Simulation summary

low quartz (SiO2), K in an interstitial position complexed with a C-on-O substitution, C1-symmetric defect with net charge 0 by HSE06 at r2SCAN's lattice → mean distance from C to 3 Si neighbours (for the defect's C) 1.833 Å
imidazole adsorbed on Si(100)-(2×1), with one OH and one H on each dimer, and every OH on the same side of the row, intact molecule, surface coverage 0.85 nm^-2 by r2SCAN+rVV10 → shortest hydrogen bond (O-H···N, from the surface's H to the acceptor) 1.68 Å, largest change in C-N bond length on adsorption -0.011 Å
InGaZnO4 in the amorphous phase, Zn atom (bonded to 4 O; 3.92 Å from the defect) at an O vacancy (charge 0; the missing O was bonded to 1 In and 3 Zn; nearest metals In at 1.6 Å, Zn at 1.8 Å, Zn at 2.2 Å, Zn at 2.6 Å and In at 3.2 Å) by LAK on r2SCAN geometries (remark: such values missed their lab check; a learned potential made the glass) → quadrupole coupling C_Q of ⁶⁷Zn 24.9 MHz
Ge-substituted Hf0.5Zr0.5O2 (monoclinic, P21/c) with a Ge cation fraction of 6.25%, Hf15Zr15Ge2O64 SQS supercell, one configuration, matched to the polar phase's (111) plane at +1% biaxial strain, own lowest-energy orientation by r2SCAN+rVV10 (remark: the monoclinic phase is strongly distorted) → density 7.677 g/cm³, effective polar phonon frequency 243 cm-1
clean molybdenum (110) surface, MoOF4 adsorbed on a full inhibitor layer of (dimethylamino)trimethylsilane (bound by SiMe3(NMe2) → SiC5H14N* + ½ H2; 2.0 per nm²), 1.54 nm² periodic slab model by rev-vdW-DF2//r2SCAN+rVV10 (remark: not checked against measurements; the inhibitors move aside, over an unknown barrier) → molecular adsorption energy (negative if bound) -2.96 eV
the gas-phase reaction SiMe2(OMe)2 + H2O → SiMe2(OH)(OMe) + MeOH by ωB97M(2)//PBE0-D3(BJ) (remark: not checked against measurements) → reaction enthalpy at 298 K 4.8 kJ/mol
4H-SiC, Ir-on-C substitution, 4H, C(k) site, q = +1, defect concentration 1×10²⁰ cm⁻³, free-carrier scattering neglected by HSE06 (partly with r2SCAN force constants) + T-matrix and Boltzmann transport (remark: the same calculation in r2SCAN missed its lab check on dopants that give free carriers; the defect's scattering is probably a little low; from a small supercell, whose images affect the defect strongly) → lattice thermal conductivity at 300 K (perpendicular to c) 145 W/(m K), lattice thermal conductivity at 300 K (along c) 124 W/(m K)
Ge-Si bond breaking by HF2⁻(aq) in SiGe modeled as a Ge(SiH3)(OH)2-SiH3 cluster, 1 M etchant, 4 more waters treated explicitly, associative channel, distinct from the lowest-lying path found by PBE0-D3(BJ)/SMD//B3LYP-D4 (remark: this method missed its lab check; ωB97M-V's barriers for Ge and SiGe are far above those from measured etch rates) → Gibbs energy barrier at 25 °C (largest rise from the reactants or any minimum reached first) 134.5 kJ/mol